crystal; system; functional; remark; S 2p3/2 XPS peak position on a binding-energy scale zeroed at the adsorbate-free surface's vacuum level and calibrated with one measured line [eV]
clean amorphous InGaZnO4 surface; "S atom (in SH; bonded to H, and to 2 Zn of the surface) of reacted H2S (split into SH (on Zn) and H (on O)), θ = 0.86 nm⁻²"; HSE06 ΔSCF on r2SCAN+rVV10 geometries; "its lab check passed, but had no case like this; one small patch, and a learned potential made the glass; other products may be lower"; 168.67